DFT results

gaseous TiCpF3⁻, doublet, anion of: (cyclopentadienyl)trifluorotitanium
functional: ωB97X-D3(BJ)
smallest F–Ti–F bond angle: 97 degrees
largest F–Ti–F bond angle: 116 degrees